First-principles data

formula	system	functional	remark	mean Born effective charge Z*_aa of F [e]	⟨Z*_bb⟩ of F [e]	site-averaged BEC of F along c [e]
perovskite-phase SrTiO3 with Na occupying 1 of the Sr sites and F occupying 1 of the O sites in 4 formula units	most stable configuration found, fully relaxed, monoclinic Cm, pseudocubic a ≤ b ≤ c	PBEsol on r2SCAN+rVV10 geometries	not checked against measurements	-1.15	-2.53	-1.20
perovskite SrHfO3 with 1 Al for Hf and 1 F for O in 8 formula units	lowest arrangement found, stress-free, space group P1, pseudocubic axes a ≤ b ≤ c	PBEsol on r2SCAN+rVV10 geometries	not checked against measurements	-1.30	-1.28	-2.19
perovskite-type CaTiO3 co-doped on the O sublattice with 1 N and 1 F per 8 formula units	lowest-energy configuration found, zero stress, space group P1, pseudocubic axes with a ≤ b ≤ c	PBEsol on r2SCAN+rVV10 geometries	not checked against measurements	-1.34	-1.36	-2.64
perovskite-phase SrTiO3 with Al occupying 1 of the Ti sites and F occupying 1 of the O sites in 4 formula units	lowest-energy configuration found, zero stress, space group P4, pseudocubic axes with a ≤ b ≤ c	PBEsol on r2SCAN+rVV10 geometries	not checked against measurements	-1.38	-1.38	-2.12
perovskite-phase BaTiO3 with Ga occupying 1 of the Ti sites and F occupying 1 of the O sites in 8 formula units	most stable configuration found, fully relaxed, monoclinic Cm, pseudocubic a ≤ b ≤ c	PBEsol on r2SCAN+rVV10 geometries	not checked against measurements	-1.50	-1.50	-2.25
perovskite-phase SrTiO3 with In occupying 1 of the Ti sites and F occupying 1 of the O sites in 4 formula units	lowest-energy configuration found, zero stress, space group P1, pseudocubic axes with a ≤ b ≤ c	PBEsol on r2SCAN+rVV10 geometries	not checked against measurements	-1.21	-2.17	-1.46